{"compound": "a Ge dangling bond (backed by two Ge and one O) near the interface of SiO2 on Ge(001)", "system": "0.6 Å into the Ge from interface 1, Fermi level at the VBM of Ge, against H2 molecules", "method": "HISS", "remark": "one site in one model; not checked against measurements", "formation energy from the H-passivated site (charge +1) [eV]": 0.71, "formation energy from the H-passivated site (charge 0) [eV]": 0.98, "formation energy from the H-passivated site (charge -1) [eV]": 1.29}